Computed values

[RPA+rSE@PBEsol//r²SCAN+rVV10] ZnEt2 adsorbed on amorphous Al2O3 with 7.2 OH per nm², associative (non-dissociative) adsorption at 0.45 nm⁻² (remark: not checked against measurements; one small patch, and a learned potential made the glass; the surface is metastable, as it has a lower form; at best metastable, as a reacted form is lower in r2SCAN+rVV10): binding energy to the surface (negative if bound) = -1.04 eV
[r²SCAN+rVV10] EtOH adsorbed on β-Si3N4(0001) with 6.0 OH and 6.0 NH per nm², associative (non-dissociative) adsorption at 0.67 nm⁻² (remark: not checked against measurements; the surface is metastable, as it has a lower form): binding energy to the surface (negative if bound) = -0.79 eV
[RPBE-D3//r²SCAN+rVV10] trimethyl(pyrrolidino)silane adsorbed on amorphous SiO2 with 4.1 Si-CH3 per nm², associative (non-dissociative) adsorption at 0.69 nm⁻² (remark: not checked against measurements; one small patch, and a learned potential made the glass): binding energy to the surface (negative if bound) = -0.71 eV
[r²SCAN+rVV10] SiBr4/Si(100) adsorption system, bare p(2×2) substrate with buckled dimers, associative (non-dissociative) adsorption at 0.85 nm⁻² (remark: this method missed its lab check; at best metastable, as a reacted form is lower in r2SCAN+rVV10): binding energy to the surface (negative if bound) = -0.54 eV
[r²SCAN+rVV10] SiMe3Cl adsorbed on amorphous HfO2 with 6.7 F per nm², coverage 0.84 per nm², intact (remark: not checked against measurements; one small patch, and a learned potential made the glass; the surface is metastable, as it has a lower form): binding energy to the surface (negative if bound) = -0.97 eV
[rev-vdW-DF2] AlH3(NMe3) adsorbed on Ru(0001), with a quarter layer of O in hcp hollows (2×2), coverage 0.99 per nm², intact (remark: not checked against measurements; at best metastable, as a reacted form is lower in r2SCAN+rVV10): binding energy to the surface (negative if bound) = -1.99 eV